Calculated properties

r2SCAN gives the (001) surface of Ag2B2Se3S (space group C2) (ending in Se over B and, on the other side, ending in Ag over Se) a mean specific surface energy of 0.32 J/m^2 and a half the trace of the mean surface stress tensor (tensile positive) of 0.6 N/m.
HSE06 gives Si_i in Ag2SiSe3 (space group No. 14) a trap level E_t − E_v (2+/0) of 0.69 eV, a trap depth E_c − E_t (2+/0) of 1.00 eV, a trap level E_t − E_v (0/-) of 1.51 eV and a trap depth E_c − E_t (0/-) of 0.17 eV.
r2SCAN with HSE06 band edges gives Sb_Te in MgTe2O5 (space group No. 60) (at the defect's most favorable μ limit) (remark: further charges may be stable) a midgap formation energy of 0.61 eV.
HSE06 predicts that V_Br in Li6NBr3 (space group No. 73) (Wyckoff 8d, x = 0.25, y = 0.23, z = 0) has a trap level E_t − E_v (+/0) of 2.42 eV, a trap depth E_c − E_t (+/0) of 1.07 eV, a trap level E_t − E_v (0/-) of 3.05 eV and a trap depth E_c − E_t (0/-) of 0.44 eV.
r2SCAN gives the (10-11) surface of BaAgZn (space group P-6m2) (ending in Ag over Ba and, on the other side, ending in Zn over Ba) a mean specific surface energy of 0.52 J/m^2 and a half the trace of the mean surface stress tensor (tensile positive) of 0.1 N/m.
HSE06 predicts that a (110)-oriented NiLa2O3F2 surface (space group No. 66) (terminated by a half layer of Ni, with F beneath, from the bulk band edges) has a valence band maximum below the vacuum level of 5.13 eV.
r2SCAN gives the random-alloy phase of Cr1.5Nb1.5B4 (space group No. 71) an average Cr–B bond length of 2.34 angstrom and an average Nb–B bond length of 2.38 angstrom.
r2SCAN+U gives neutral V_Fe in mullite-type Fe4Bi2O9 (Wyckoff 4e, x = 0, y = 0, z = 0.26, iron-rich growth conditions) a change in total magnetic moment of 4 μ_B.
HSE06 gives the F_O-N_O complex in hafnon (HfSiO4) (remark: F_O–N_O(+5) may not be converged; the host may rearrange around F_O–N_O(+5); N_O(+5) may not be converged; the host may rearrange around N_O(+5)) an association energy (energy cost of separating the pair) for p-type limit, E_F = E_v of -2.38 eV.
DD-RSH-CAM predicts that La_Hg in HgAg4Ge2S7 (space group No. 9) has a trap level E_t − E_v (+/-) of 1.92 eV and a trap depth E_c − E_t (+/-) of 0.12 eV.
r2SCAN with HSE06 band edges gives H_i in ordered ZnSe0.5S0.5 (space group No. 156) (at the defect's most favorable μ limit) a midgap formation energy of 2.06 eV.
r2SCAN with HSE06 band edges gives Si_N in Y2C3N6 (space group No. 167) (μ_i fixed by the host's decomposition phases) (remark: further charges may be stable) a midgap formation energy of 6.10 eV.
r2SCAN with HSE06 band edges gives Dy_K in KSi2P3 (space group No. 15) (site (0.17, 0.44, 0.43), multiplicity 8, Wyckoff letter f) (remark: further charges may be stable; 4f levels left out) a trap level E_t − E_v (2+/+) of 1.62 eV and a trap depth E_c − E_t (2+/+) of 0.06 eV.
r2SCAN predicts that a (01-12)-oriented BaAl2O7B2 surface (space group No. 155) (B-terminated, with O beneath) has an energy of occupied surface states above the valence band maximum of 0.77 eV, an unoccupied surface-state position below the conduction band edge of 0.91 eV and a directionally averaged tensile surface stress of 0.1 N/m.
r2SCAN predicts that a (101)-oriented L10 NiCo surface (NiCo-terminated, with NiCo beneath) has a directionally averaged tensile surface stress of 2.2 N/m.
r2SCAN+rVV10 gives a (010)-oriented Ba3BAsS7 surface (space group No. 62) (terminated by a half layer of S, with a half layer of S and Ba3BAsS3 beneath) a specific surface energy of 0.46 J/m^2.
HSE06 predicts that Li on Mg's site in Mg3Nb2O8 (space group Cmce) (site 8e at 0.25 0.13 0.25) (remark: further charges may be stable) has a trap level E_t − E_v (+/0) of 0.32 eV, a trap depth E_c − E_t (+/0) of 5.79 eV, a trap level E_t − E_v (0/-) of 0.85 eV and a trap depth E_c − E_t (0/-) of 5.26 eV.
r2SCAN+rVV10 predicts that Ge4As2Te7 (space group No. 166) has a formation energy of -0.01 eV atom⁻¹.
r2SCAN gives the (001) face of Y4Rh3Zn intermetallic (space group No. 47) (YRh-terminated, with YRh and YZn beneath) a vacuum work function of 3.44 eV.
r2SCAN with HSE06 band edges predicts that V_Si in ZnSiAsP (space group No. 9) (remark: further charges may be stable) has a trap level E_t − E_v (3-/4-) of 1.76 eV and a trap depth E_c − E_t (3-/4-) of 0.05 eV.
HSE06 gives a (001)-oriented CsUO5SeCl surface (space group No. 14) (O-terminated, with Cs beneath, from the bulk band edges) an electron affinity χ of 3.26 eV.
HSE06 predicts that the (010) surface of Co(VO)2(PO4)2 (space group P21/c) (ending in O over V, from the bulk band edges) has a valence band maximum below the vacuum level of 8.95 eV.
r2SCAN predicts that the (010) surface of Y3CoSi3 (space group C2/m) (ending in Y3CoSi3 over Y3CoSi3) has a site-projected magnetic moment of the outermost Co atoms of 1.42 μ_B.
r2SCAN with HSE06 band edges gives Al_C in 15R-SiC (lattice site 3a (0 0 0.05), growth environment most favourable for its incorporation) an E_f(q = +2, E_F = E_VBM) of 4.96 eV and an E_f(q = +1, E_F = E_VBM) of 5.88 eV.
HSE06 gives the P_Si-V_Si complex in ZrSiO4 (space group No. 141) (remark: the host may rearrange around P_Si–v_Si(+2); P_Si–v_Si can rearrange into a lower defect; a lower state of P_Si–v_Si(+2) may be missing; v_Si(0) can rearrange into a lower defect; the host may rearrange around v_Si(0); v_Si can rearrange into a lower defect) an association energy (energy cost of separating the pair) for P_Si⁺ + V_Si⁰ + h⁺ ⇌ (P_Si-V_Si)²⁺ of 1.06 eV.
r2SCAN with HSE06 band edges predicts that Cr_Sn in SnBeAsP (space group No. 24) (at the defect's most favorable μ limit) (remark: further charges may be stable) has an E_f(q = 0, E_F = E_VBM) of 1.39 eV, an E_f(q = -1, E_F = E_VBM) of 2.06 eV, an E_f(q = -2, E_F = E_VBM) of 3.46 eV and an E_f(q = -3, E_F = E_VBM) of 5.45 eV.
r2SCAN gives the (001) surface of Ba4Sn3O10 (space group Cmce) (ending in half a plane of O over O) an energy of occupied surface states above the valence band maximum of 0.15 eV, an unoccupied surface-state position below the conduction band edge of 0.42 eV and a directionally averaged tensile surface stress of -0.4 N/m.
r2SCAN with HSE06 band edges predicts that N on O's site in Li2O2 (space group C2/m) has a number of unpaired electrons in the +1 charge state of 0.00, a number of unpaired electrons in the 0 charge state of 1 and a number of unpaired electrons in the -1 charge state of 0.00.
HSE06 gives the (101) surface of Li2La2Ti3O10 (space group I4/mmm) (ending in half a plane of O over La, from the bulk band edges) a valence band maximum below the vacuum level of 6.33 eV.
r2SCAN on a learned potential's paths predicts that V_O migration in Al2ZnO4 spinel (space group No. 227) (ion charge: -2, path: the easiest) has a migration energy ΔE_m of 1.44 eV.
r2SCAN predicts that TiBa2OF6 (space group No. 9) has a formation energy of -3.99 eV atom⁻¹.
HSE06 predicts that a (10-1)-oriented N2H8PaF7 surface (space group No. 14) (F-terminated, with F beneath, from the bulk band edges) has an electron affinity χ of 4.09 eV.